DFT results

## W<sub>2</sub>MoSe<sub>6</sub>, 2D sheet, on the lattice of W2MoS6
DFT (PBEsol) results
mean distance to the nearest neighbour: 2.499 Å
height between the outermost atoms: 3.447 Å
mean distance from the Se site to its 3 nearest neighbours: 2.501 Å

## LaTe (lanthanum monotelluride) [Fm-3m], on the lattice of InTe
DFT (PBE) results
mean distance to the nearest neighbour: 3.132 Å
mean distance from the La site to its 6 nearest neighbours: 3.132 Å